DFT results

Compound & System & Theory & Remark & Isotropic ⁹¹Zr hyperfine coupling a [MHz] \\
\hline
m-ZrO$_{2}$ & Li substituting for Zr (LiZr), charge -2, spin 1/2, about C1 symmetry, nucleus: Zr with 7 O at 2.05 to 2.27 Å, 4.77 Å from the atom with the most spin & r²SCAN on HSE06 geometries & this charge is never the stable one; the isotropic part is numerically unsure by about 3 MHz; the isotropic part lacks core polarization; in a test radical the isotropic part was over 25% off the all-electron value & -1.31 \\
zircon-type ZrSiO$_{4}$ & complex formed by Al substituting for Si and a H interstitial defect (Al$_\text{Si}$–H$_\text{i}$), charge -1, spin 1/2, about C1 symmetry, nucleus: Zr with 8 O at 2.17 to 2.34 Å and 1 H at 2.49 Å, with the most spin & HSE06 hybrid DFT & hardly checked against measurements for such a metal; this charge is never the stable one; much of the isotropic part may be the PAW potential's error; the isotropic part is numerically unsure by about 3 MHz; the orbital term is left out, and may be large; the isotropic part lacks core polarization & 157 \\